formula & case & theory & remark & result \\
\hline
oxidation of SiH3-GeH3 (cluster model of SiGe) at the Si-Ge bond by CH₃CO₃H in the presence of HF in water & one-step oxidation mechanism, with 3 additional explicit waters, etchant as a preformed complex at 1 M & PBE0-D3(BJ)/SMD//B3LYP-D4 & this method missed its lab check; ωB97M-V's barriers for Ge and SiGe are far above those from measured etch rates & Gibbs free energy barrier at 25 °C (largest rise from the reactants or any preceding minimum) 103.6 kJ mol⁻¹; log10(k_Eyring/s⁻¹) per bond at 25 °C with 1 mol/L pre-associated etchant -5.4 \\
Si–H bond-breaking reaction of SiH(OH)2-H with HF in water & with 3 extra explicit water molecules and 1 M etchant, via an associative route & r2SCAN-D4/SMD//B3LYP-D4 & this method missed its lab check & Gibbs free energy barrier at 25 °C (largest rise from the reactants or any preceding minimum) 45.9 kJ mol⁻¹; log10 of the reaction rate per bond in 1/s from the Eyring equation at 25 °C with 1 M etchant 4.8 \\
aqueous cleavage of the Si-C bond of SiF3-C≡CH (a cluster model of a low-k film, as made or after a plasma) by acid hydrolysis with H3O⁺ & 3 additional explicit water molecules, 1 M etchant, associative pathway, not the lowest path found & LC-ωPBE-D3(BJ)/SMD//B3LYP-D4 & this method missed its lab check; probably too high, as the hydronium must stay beside the bond & Gibbs free energy barrier at 25 °C (largest rise from the reactants or any preceding minimum) 130.5 kJ mol⁻¹ \\
the aqueous cleavage of the Ge-O bond of GeF3-OSi(OH)3 (a cluster model of a silicate of Ge) by F⁻ & 3 further explicit waters, etchant at 1 mol/L, an alternative to the lowest path found, associative path & PBE0-D3(BJ)/SMD//B3LYP-D4 & this method missed its lab check; rough, as a constrained structure stands in for a saddle & Gibbs free energy barrier at 25 °C (largest rise from the reactants or any preceding minimum) 35.1 kJ mol⁻¹ \\